Crystal & Symmetry & System & Method & Remark & Result & experimental value \\
\hline
chalcopyrite copper aluminum selenide & - & - & HSE & - & computed band-gap energy 1.8 eV & band gap = 2.67 eV (direct) \\
cubic NaO₃Cl & - & - & PBE0@PBE & - & computed smallest direct gap 8.287 eV & - \\
BiAgPCl & Pmn2₁, No. 31 & - & PET-MAD-S 1.6 (machine-learned potential) & doubtful: it relaxed to a cell whose proportions differ from the given one's by over 8% & G_H 10.72 GPa; E_VRH 28.40 GPa; Poisson's ratio ν_H in the Hill approximation 0.324; longitudinal acoustic velocity (polycrystalline average) 2.534 km s⁻¹; polycrystalline transverse sound velocity 1.293 km s⁻¹; Debye temperature from elastic wave velocities 147.9 K & - \\
LiOH & P4/nmm & -0.8% uniaxial strain along [110] & PBE+D3(BJ) & - & frequency of the lowest Γ-point optical mode (negative values denote imaginary frequencies) 287.7 cm-1; average high-frequency dielectric constant 2.373; orientationally averaged refractive index in the long-wavelength limit 1.541 & unstrained LiOH (P4/nmm): refractive index = 1.464 \\